r²SCAN gives a Zn atom (neighbours O at 1.93, 1.95 and 2.10 Å; H at 1.60 Å; nearest metal Ga at 2.78 Å; 1.6 Å from the defect) at interstitial H (charge -1; as H on metal; nearest metals Zn at 1.6 Å, Ga at 2.0 Å, Zn at 2.2 Å, Zn at 2.8 Å and Ga at 2.9 Å) in a-InGaZnO₄ cooled at a rate of 3 × 10¹² K/s (remark: such values missed their lab check; a learned potential made the glass; usually not the lowest form at this charge) a ⁶⁷Zn C_Q of 34.4 MHz and a quadrupolar asymmetry parameter η_Q of 0.38.